Computed values

- triclinic CrGe$_{2}$F$_{6}$ (P$\bar{1}$), 2D sheet, 1L nanosheet: rVV10 electron band mass 2.70 m_0
- SrRh6GeAs3 (P-6m2), neutral Rh vacancy (12-fold site), 33-atom cell, from the pure elements: HSE06 (remark: doubtful: it includes the strain energy of another functional's geometry) defect formation enthalpy ΔH$_{f}$ 1.5 eV
- trigonal OsCd$_{2}$C$_{6}$N$_{6}$ (P$\bar{3}$1m), point defect O$_{\mathrm{N}}$, site fraction 1/18: mBEEF computed largest eigenvalue gap in the neighborhood of the Fermi level 2.967 eV, computed HOMO-LUMO gap 0.000 eV
- Sb2CrS6 (P-1), P substituting for S (next to 1 Cr and 2 Sb), 1 in 24: r²SCAN+rVV10 (remark: doubtful: it includes the strain energy of another functional's geometry) ΔE$_{sub}$ 1.4 eV
- tetragonal ScCo$_{2}$NiC (P4/mmm), neutral point defect V$_{\mathrm{Ni}}$, 30-atom simulation cell: r²SCAN+rVV10 density of states within about 0.4 eV of the Fermi energy 0.552 states/eV per atom
- orthorhombic Hf$_{5}$Zn$_{2}$Al (Fmmm): HSE06 computed energy band gap 0.0 eV
- trigonal CdHgSSe (P3m1), (11$\bar{2}$0) slab, film 6.3 angstroms in thickness: PET-OMat-S+D3(BJ) (machine-learned potential) surface energy γ 0.4 J/m^2
- D019 WIr$_{3}$ (P6$_{3}$/mmc), (10$\bar{1}$0) slab, film 14.3 angstroms in thickness: HSE06 work function 5.1 eV
- ScCoGe (P-62m), (10-10) surface, 5.5 Å film: PBEsol work function 3.5 eV
- PdPbF6 (R-3m), (11-20) surface, 3.7 Å film: r²SCAN+rVV10 valence band maximum below the vacuum level 8.3 eV
- monoclinic Ca$_{3}$Au$_{9}$Sn$_{2}$ (C2/m): PBEsol (remark: doubtful: it relaxed to a cell whose proportions differ from the given one's by over 8%) bulk elastic modulus 86 GPa
- tetragonal Sc$_{5}$Sn$_{2}$Sb (I4/mcm), neutral point defect V$_{\mathrm{Sc}}$ (14-fold site), 32-site supercell, all Δμ = 0 relative to the elemental phases: r2SCAN defect formation enthalpy ΔH$_{f}$ 1.5 eV
- monoclinic MgCd$_{2}$Zn$_{3}$Te$_{6}$ (Pm), neutral point defect V$_{\mathrm{Te}}$ (site 4 of 6), 24-atom simulation cell: rMS-RPBEl computed largest eigenvalue gap in the neighborhood of the Fermi level 1.313 eV, computed HOMO-LUMO gap 1.313 eV
- Nb2WMoSe8 (P-6m2), neutral F interstitial, 36-atom cell: r²SCAN+D3(BJ)-ATM density of states within about 0.4 eV of the Fermi energy 0.242 states/eV per atom
- rhombohedral ScIn$_{2}$AlO$_{6}$ (R3), neutral point defect Al$_{\mathrm{In}}$ (site 2 of 2), 40-site supercell, all Δμ = 0 relative to the elemental phases: rev-vdW-DF2 (remark: doubtful: it includes the strain energy of another functional's geometry) defect formation enthalpy ΔH$_{f}$ -3.4 eV
- trigonal NbB$_{2}$ (P$\bar{3}$m1), point defect Cl$_{\mathrm{B}}$, site fraction 1/36: r2SCAN ΔE$_{sub}$ 8.5 eV
- monoclinic VSiO$_{3}$ (C2/c), (001) slab, film 5.0 angstroms in thickness: HSE03 (remark: not the ground state) valence band maximum below the vacuum level 5.3 eV
- tetragonal Ag$_{2}$Cu$_{3}$ (P4$_{2}$/m), neutral point defect Ag$_{\mathrm{Cu}}$ (next to 6 Ag and 6 Cu), 30-atom simulation cell: vdW-DF2 density of states within about 0.4 eV of the Fermi energy 0.267 states/eV per atom
- LiPF6 (Fm-3m), (001) surface, 14.6 Å film: r2SCAN surface energy γ 0.1 J/m^2
- vacancy-ordered double perovskite Rb$_{2}$ZrCl$_{6}$, (111) slab, film 11.7 angstroms in thickness: PBEsol valence band maximum below the vacuum level 6.9 eV
- monoclinic Pt$_{2}$Ag$_{3}$ (P2/m): SOGGA density of states within about 0.4 eV of the Fermi energy 0.516 states/eV per atom
- rhombohedral Al$_{6}$C$_{3}$N$_{2}$ (R$\bar{3}$m), point defect Cd$_{\mathrm{Al}}$ (next to 1 C and 3 N), site fraction 1/18: r2SCAN unit-cell edge length a 3.279 Å, cell length c 40.67 Å, average distance from the impurity site to the 4 nearest atoms 2.279 Å, relative variation of the volume per atom 2.435 %
- orthorhombic La$_{2}$Zn$_{5}$Al$_{3}$ (C222), point defect Si$_{\mathrm{Al}}$ (5-fold site), site fraction 1/9: r2SCAN density of states within about 0.4 eV of the Fermi energy 0.386 states/eV per atom
- monoclinic SrP$_{3}$ (C2/m), point defect As$_{\mathrm{P}}$ (site 2 of 4), site fraction 1/24: DD-RSH-CAM computed largest eigenvalue gap in the neighborhood of the Fermi level 0.927 eV, computed HOMO-LUMO gap 0.927 eV
- triclinic Rb$_{4}$Fe$_{2}$S$_{5}$ (P$\bar{1}$), neutral point defect V$_{\mathrm{Rb}}$ (next to 6 S), 44-site supercell, all Δμ = 0 relative to the elemental phases: WC (remark: not the ground state; doubtful: it includes the strain energy of another functional's geometry) defect formation enthalpy ΔH$_{f}$ 2.5 eV
- orthorhombic V$_{3}$B$_{3}$C (Cmcm): HSEsol computed energy band gap 0.0 eV
- orthorhombic CrRu$_{2}$ (Pnma), (010) slab, film 4.0 angstroms in thickness: r2SCAN (remark: doubtful) magnetic moment 0.7 μB/atom
- keatite (SiO$_{2}$), neutral point defect V$_{\mathrm{O}}$ (site 1 of 3), Si-rich limit, 36-atom supercell: HSE06 defect formation enthalpy ΔH$_{f}$ 1.3 eV
- trigonal Hf$_{2}$VN$_{3}$ (P$\bar{3}$m1), point defect Ta$_{\mathrm{V}}$, site fraction 1/4: optB88-vdW (remark: doubtful) density of states within about 0.4 eV of the Fermi energy 0.452 states/eV per atom
- Sc8Sn2Se3S3 (C2/m): r2SCAN average volume per atom 21 Å³/atom
- N2S3Cl2 (P21), sheet, 3 layers: TASK (remark: doubtful) valence band maximum below the vacuum level 6.1 eV
- orthorhombic In$_{2}$PAs (Pca2$_{1}$): r2SCAN average volume per atom 25 Å³/atom